{"formula": "Sc2YInAl2N6", "sg": "P1", "case": "neutral Sc vacancy (site 2 of 2), 36-atom cell", "xc": "PBE", "theoretical largest energy gap near the Fermi level [eV]": 1.889, "theoretical energy gap between occupied and unoccupied states [eV]": 0.061}
{"formula": "tetragonal K₂CdSiSe₄", "sg": "I-4", "case": "(100) surface plane, 3.8 Å film", "xc": "LDA", "electron affinity χ [eV]": 3.76}
{"formula": "Pt3CuAl4", "sg": "R3", "xc": "PBE", "remark": "doubtful: it includes the strain energy of another functional's geometry", "heat of formation [eV atom⁻¹]": -0.85}
{"formula": "rhombohedral Na₂TaNbO₆", "sg": "R3", "xc": "MACE-MPA-0 (machine-learned potential)", "polycrystalline transverse sound velocity [km/s]": 3.220, "Debye temperature ΘD from the average sound velocity [K]": 461.2}
{"formula": "orthorhombic SnGeO₄", "sg": "Cmmm", "case": "vanadium at the Ge position, 1 in 4", "xc": "PBEsol", "lattice parameter along the a axis [Å]": 6.472, "b [Å]": 6.545, "unit-cell parameter c [Å]": 3.068, "⟨d⟩ from the doped site to its 6 NNs [Å]": 1.945, "ΔV_atom/V_atom [%]": 0.486}
{"formula": "triclinic SnSi₅C₄Ge₂", "sg": "P1", "case": "neutral Ge vacancy (V_Ge) (next to 4 Si), 24-atom cell, from the pure elements", "xc": "r²SCAN", "defect formation energy [eV]": 0.72}
{"formula": "orthorhombic GaAl₄Sb₅", "sg": "Imm2", "case": "(100) surface plane, 6.5 Å film", "xc": "HSE06", "electron affinity χ [eV]": 4.68}
{"formula": "rhombohedral GeSi₂C₂", "sg": "R3m", "xc": "SevenNet-l3i5 (machine-learned potential)", "C44 [GPa]": 65.77, "Hill-averaged Poisson ratio": 0.274, "Vickers hardness (empirical model) [GPa]": 11.83}
{"formula": "LiMg7", "sg": "P-6m2", "case": "Cu substituting for Mg (site 3 of 3), under +0.5% of biaxial strain in the (0001) plane, 1 in 21", "xc": "SevenNet-0 (machine-learned potential)", "ΔE_sub [eV]": 0.21}
{"formula": "cubic Ir₄In₅Ga₃", "sg": "P-43m", "case": "Cd at the Ga position (Cd_Ga), 1 in 6", "xc": "r²SCAN", "electronic density of states near the Fermi level (within about 0.4 eV) [states/eV per atom]": 0.409}
{"formula": "Ca2Ir3O8", "sg": "R-3m", "xc": "SevenNet-0 (machine-learned potential)", "modulus of rigidity (Hill average) [GPa]": 27.82, "E_Hill [GPa]": 76.48, "C11 [GPa]": 189.6, "C12 [GPa]": 123.1, "C13 [GPa]": 67.27, "C33 [GPa]": 102.7}
{"formula": "Fe2CoNi", "sg": "P4/mmm", "case": "(110) surface, 4.0 Å film", "xc": "LDA", "net magnetization [μ_B/atom]": 1.97}
{"formula": "tetragonal WGeSi", "sg": "I4mm", "case": "(110) surface plane, 11.5 Å film", "xc": "LDA", "remark": "doubtful: it includes the strain energy of another functional's geometry", "surface formation energy [J/m2]": 2.39}
{"formula": "tetragonal GaAl₄P₅", "sg": "I-4", "xc": "r²SCAN", "remark": "doubtful", "electron effective mass m* [m₀]": 0.34}
{"formula": "trigonal Ga₃PAs₂", "sg": "P3m1", "case": "(11-20) surface plane, 7.9 Å film", "xc": "LDA", "electron affinity χ [eV]": 4.16}
{"formula": "MgCdZnO3", "sg": "P21/m", "xc": "HSE06@PBE", "theoretical largest energy gap near the Fermi level [eV]": 2.595, "theoretical energy gap between occupied and unoccupied states [eV]": 2.595}